Compound  Symmetry  System  Method  Remark  Result
the gas-phase ion-pair formation e⁻ + TaF4(OtBu) → TaF3(OtBu)⁺ + F⁻ + e⁻  -  -  r2SCAN-D4//ωB97X-D3(BJ)  not checked against measurements  minimum energy thermochemically required for the reaction at 0 K 9.09 eV
non-crystalline SiO2 carrying 4.1 OH per nm² of surface  -  C atom (in C12H34N4Zr; bonded to 3 H and C; 5.1 Å above the adsorbate-free surface's top heavy atom) of reacted Zr(NEtMe)4 (turned into C12H34N4Zr (with H2 from the slab, on O)), surface coverage 0.69 nm⁻²  r2SCAN ΔSCF on r2SCAN+rVV10 geometries  not checked against measurements; one small patch, and a learned potential made the glass; the surface is metastable, as it has a lower form; other products may be lower  core-level C 1s binding-energy shift (relative to C bonded to 3 H and C in gaseous Zr(NEtMe)4) 1.30 eV; initial-state part of the C 1s shift (relative to C bonded to 3 H and C in gaseous Zr(NEtMe)4) 1.78 eV; final-state (screening) part of the C 1s shift (relative to C bonded to 3 H and C in gaseous Zr(NEtMe)4) -0.48 eV
gas-phase negative ion formation via e⁻ + SO2Br2 → SO2Br + Br⁻  -  -  ωB97M-V//ωB97X-D3(BJ)  not checked against measurements  minimum energy thermochemically required for the reaction at 0 K -1.48 eV
CH2OH adsorbed on Ru(0001) with an O precoverage of 3.9 nm⁻²  -  A = 1.02 nm²  optB88-vdW//rev-vdW-DF2  the same calculation in rev-vdW-DF2 missed its lab check on clean surfaces  E_form (ref. CH4(g), H2O(g), H2(g)) 0.96 eV; ΔE_ads relative to the clean surface (positive = weaker adsorption) 0.14 eV
gas-phase reaction TaCl4(acac) → TaCl3(acac) + Cl  -  acac: acetylacetonato  a collision-limit estimate on ωB97M-V//PBE0-D3(BJ)  not checked against measurements  maximum possible log10 k∞ at 200 °C, k∞ in s⁻¹ -24.4; maximum possible log10 k∞ at 300 °C, k∞ in s⁻¹ -17.1; maximum possible log10 k∞ at 400 °C, k∞ in s⁻¹ -12.0
Mo(110) surface with a 1/2 ML (2×1) oxygen overlayer in threefold sites  -  F atom (bonded to Si; F-Si 1.61 Å) of intact adsorbed SiF4, surface coverage 0.89 nm⁻²  r2SCAN on r2SCAN+rVV10 geometries  partly dissociated, with a bond stretched by over 18%; at best metastable, as a reacted form is lower  Bader effective charge of fluorine in the ground state -0.83 e; QTAIM charge of F in the presence of the core hole, including the hole's charge -0.01 e; gain in QTAIM electron population of the adsorbate due to the core hole (exaggerates the charge transfer) 0.18
non-crystalline Al2O3 with 7.2 surface OH groups per square nanometer  -  reaction O-H* + MoCp2H2 → O-MoH2(C5H5)* + CpH (MoCp2H2 = bis(cyclopentadienyl)dihydridomolybdenum) at a full inhibitor layer of (dimethylamino)trimethylsilane (bound by SiMe3(NMe2) + H* → SiC3H9* + C2H7N; 2.7 per nm²), 1.11 nm² periodic slab, gas held at 10 Pa  transition-state theory on HSE06-D3(BJ)//r2SCAN+rVV10  not checked against measurements; from a constrained structure, not a true saddle; one patch of a glass that a learned potential made; the slab has a lower form; with estimated vibrations  common logarithm of the forward reaction rate coefficient (per second, from the adsorbed state) at 250 °C -32.9
reaction WOS2⁺(g, rearranged) → WOS(g) + S⁺(g)  -  -  ωB97M-V//ωB97X-D3(BJ)  not checked against measurements; a ground state's spin is unsure; spin-contaminated  dissociation energy at 0 K 5.78 eV
aqueous Ge–Sn oxidation reaction between H2O2 and the GeF3–SnH3 molecular cluster model of GeSn  -  stepwise oxidative pathway, 1 M etchant, 3 added explicit waters  ωB97M-V/SMD//B3LYP-D4  this method missed its lab check; the vibrations don't confirm a saddle  relative Gibbs energy of TS1 (Sn-O formation, 25 °C, separated reactants taken as zero) 38.8 kJ mol⁻¹
monoclinic HfO2  -  interstitial Co (Co_i), most stable geometry for each charge state  DD-r2SCAN  the supercell may bias an open shell's anisotropy; not checked against measurements  min eig(Pij), elastic dipole tensor, q = +1, EF − E_VBM = 0 (positive for expansion) 0.9 eV; intermediate principal value of the elastic dipole tensor (positive = expansive) for charge state +1, Fermi level at the VBM 8.2 eV; largest principal value of the elastic dipole tensor in charge state +1 with the Fermi level at the VBM (positive for lattice expansion) 12.8 eV
the gas-phase dissociative electron attachment e⁻ + VO(OiPr)2 → VO(OiPr) + OiPr⁻  -  -  ωB97M-V//ωB97X-D3(BJ)  not checked against measurements  minimum energy thermochemically required for the reaction at 0 K 2.51 eV
gas-phase ion-pair formation e⁻ + ZnMe(nPr) → Zn(nPr)⁺ + CH3⁻ + e⁻  -  -  PBE0-D3(BJ)//ωB97X-D3(BJ)  not checked against measurements  minimum energy thermochemically required for the reaction at 0 K 9.89 eV
reduced-density amorphous InGaZnO4 (ρ = 4.75 g cm⁻³)  -  O atom (neighbours Ga at 1.96 Å (which has 5 O), In at 2.07 Å (5 O), In at 2.12 Å (4 O); H at 2.26 Å; 2.26 Å from the defect) at interstitial H (charge 0; as H on metal; nearest metals Zn at 1.8 Å, Zn at 1.8 Å, In at 2.7 Å, Ga at 2.9 Å and In at 3.1 Å)  r2SCAN meta-GGA  a learned potential made the glass; the structure isn't a minimum in HSE06; this form is never the stable one in HSE06  atomic s spin population ρs in the PAW sphere 0.004 electrons; p component of the local spin magnetization in the PAW sphere 0.103 electrons
m-HfO2(010) between two Mo(110) contacts (5.6 extra O/nm²)  -  Mo atom (bonded to 10 Mo at 2.58 to 3.21 Å and 2 Hf at 3.18 to 3.65 Å; 2.0 Å from the defect's centre; in the electrode's outer plane) at an O vacancy (1.9 Å into the monoclinic HfO2(010) from the electrode's outer plane) in a stack  PBEsol ΔSCF on r2SCAN geometries  atoms' shifts narrowly missed their lab check; one small model of the interface  Mo 3d chemical shift relative to the same atom in the absence of the defect -0.28 eV; initial-state Mo 3d binding energy shift relative to the same atom in the defect-free structure -0.31 eV; core-hole screening contribution to the Mo 3d shift with respect to the same atom in the absence of the defect 0.03 eV
Pd  Fm-3m  solute Cd on the (111) surface, unreconstructed, with the B step (close-packed, with a triangular microfacet), on the vicinal (332) surface with terraces 12.7 Å wide, one Cd per 8.2 Å of step, with Cd in place of a step-edge Pd atom  DFT (PBEsol)  converged only to about 0.04 eV  ΔΦ relative to the clean surface -0.10 eV
reaction SnCl2(thf)(g) + e⁻ → SnCl(thf)(g) + Cl⁻(g)  -  thf: tetrahydrofuran  r2SCAN-D4//ωB97X-D3(BJ)  not checked against measurements  minimum energy thermochemically required for the reaction at 0 K 0.59 eV
an O vacancy near the interface of amorphous Al2O3 on amorphous In3GaZn2O8  -  2.1 Å into the amorphous Al2O3 from interface 2, total charge +1, reaction: H in the O vacancy → the vacancy + H on a nearby anion  r2SCAN + transition-state theory with a kT/h prefactor  one path at one site in one model; the products have a lower arrangement; not checked against measurements  base-10 logarithm of the reverse rate constant (s⁻¹) including zero-point energy at 125 °C 8.3; base-10 logarithm of the reverse rate constant (s⁻¹) including zero-point energy at 400 °C 10.4
an O vacancy with added S near the interface of amorphous SiO2 on amorphous InGaZnO4  -  0.8 Å into the amorphous InGaZnO4 from interface 1  r2SCAN meta-GGA  one site in one model; a lower structure may be missing; not checked against measurements  S binding energy at fixed charge state q = +2 (free-atom reference, positive = bound) 2.39 eV; Eb(S) at EF = EC of a-InGaZnO4 (vs. free S atom, Eb > 0 means bound) 3.74 eV
HfO2 on the In-terminated InP(001) surface  -  O atom (bonded to 1 Hf at 1.98 Å and 2 In at 2.10 to 2.21 Å; 0.4 Å into the InP from the interface) in a stack  r2SCAN ΔSCF on HSE06 geometries  atoms' shifts narrowly missed their lab check; one small model of the interface; includes this model's interface dipole  core-level shift (CLS) of O 1s from its mean binding energy at interior sites of the amorphous HfO2 -0.44 eV
alpha-Ta2C  P-3m1  r2SCAN-relaxed structure  PBEsol + Boltzmann transport with a constant mean free path  not checked against measurements  orbital MR (B ⊥ I, Bλ = 100 T nm, three-axis average) 2.1 %; orbital MR (B ⊥ I, Bλ = 1000 T nm, three-axis average) 82 %; orbital contribution to the longitudinal magnetoresistance at Bλ = 100 T nm, averaged over x, y and z 1.5 %; orbital contribution to the longitudinal magnetoresistance at Bλ = 1000 T nm, averaged over x, y and z 43 %
reaction GaHFCl(g) + e⁻ → GaHF⁻(g) + Cl(g)  -  -  B2GP-PLYP-D3(BJ)//ωB97X-D3(BJ)  not checked against measurements  minimum energy thermochemically required for the reaction at 0 K 2.68 eV
reactant complex (RC) of the oxidative addition Ni(CO)3(g) + SiH2Cl2(g) → Ni(SiH2Cl)Cl(CO)3(g)  -  singlet state  r2SCAN-D4//ωB97X-D3(BJ)  not checked against measurements  H_rel (298 K, separated reactants as zero) -39.1 kJ mol⁻¹
Si  -  Au–C defect pair (AuSi–CSi), charge -1, spin 1, about C3v symmetry, nucleus: Si with 4 Si at 2.36 Å, 6.22 Å from the atom with the most spin, mean of 3 alike  PBEsol on HSE06 geometries  the isotropic part lacks core polarization  ²⁹Si Fermi contact term -5.65 MHz; ²⁹Si anisotropic HFCC A_aniso (A∥ = A_iso + 2A_aniso) -1.26 MHz
Re adatom on free-standing 1L 1H-WS2 with one V_W point defect  -  -  HSE06+rVV10 on r2SCAN+rVV10 geometries  the same calculation in r2SCAN+rVV10 missed its lab check  energy at the global minimum site vs. adatom on the pristine sheet -12.39 eV
reaction Mo((CH3)3CN)2(N(CH3)2)* → Mo((CH3)3CN)2* + N(CH3)2* on Si-terminated hexagonal MoSi2(10-11)  -  -  rev-vdW-DF2  -  Mo-N bond length in the transition state (breaking bond) 3.11 Å; transition-state imaginary-mode wavenumber with immobile slab atoms, sign dropped 34 cm-1; net Bader charge of the adsorbate at the transition state -1.02 e; ZPVE correction to the forward barrier height -0.04 eV
one Mo atom on suspended single-layer 1H-WS2 with a vacancy cluster of one W plus three nearest-neighbour S atoms, cut from the top face  -  deposited from above, final relaxed position, 77 atoms in the periodic sheet  r2SCAN+rVV10  -  highest occupied level relative to vacuum on the atom side -5.55 eV; E_LUMO vs. vacuum level on the side with the atom -4.92 eV
clean TiN(100)  -  reaction Ru(tmm)(CO)3 → RuC7H6O3* (in which its C bonds to the surface's N; Ru(tmm)(CO)3 = tricarbonyl(trimethylenemethane)ruthenium), 1.16 nm² periodic slab, gas held at 10 Pa  transition-state theory on r2SCAN+rVV10  this method missed its lab check on sticking probabilities; the product can fall back, so it assumes a further step that takes 1 s  log10(net TOF / s⁻¹) at 150 °C, without competing reactions -2.9; log10(net TOF / s⁻¹) at 250 °C, without competing reactions -3.4; log10(net TOF / s⁻¹) at 350 °C, without competing reactions -5.3; log10(net TOF / s⁻¹) at 450 °C, without competing reactions -6.7
β-Si3N4(0001) with 6.0 NH2 and 6.0 NH per nm²  -  C atom (in C4H10Al; bonded to 2 H, C and Al; one of 2 alike) of the adsorbed product of the step N-H* + AlEt3 → N-AlEt2* + C2H6, coverage 0.67 per nm²  HSE06 ΔSCF on r2SCAN+rVV10 geometries  its lab check passed, but had no case like this; the product may have lower forms  C 1s XPS peak position on a binding-energy scale zeroed at the adsorbate-free surface's vacuum level and calibrated with one measured line 286.85 eV
gas-phase reaction AsEtCl2 → AsCl2 + Et  -  -  ωB97M(2)//PBE0-D3(BJ)  -  bond dissociation enthalpy at 298 K 263.3 kJ mol⁻¹
O interstitial in amorphous In-Ga-O (In:Ga = 2:1)  -  site with a peroxide configuration at q = 0, O–Ga and O–In bonds of 1.90 and 2.28 Å on one O and 1.89 and 2.48 Å on the other, respectively  HSE06 (relaxed in HSE06)  a learned potential made the glass; not checked against measurements, and a related check on crystals missed; the RPA puts such levels lower in energy; one site in one model; the glass itself moved as HSE06 relaxed it  E_CBM - E(0/2-) 0.73 eV
gaseous W(iPr)Cl5⁻  -  doublet, anion of: pentachloro(isopropyl)tungsten  ωB97X-D3(BJ)  -  θ_max(Cl–W–Cl) 174 deg
the gas-phase dissociative electron attachment e⁻ + MoOCl(NH2) → MoO(NH2) + Cl⁻  -  -  CCSD(T)//ωB97X-D3(BJ)  not checked against measurements; some of this molecule's thresholds have a large triples correction; a ground state's spin is unsure  minimum energy thermochemically required for the reaction at 0 K 0.86 eV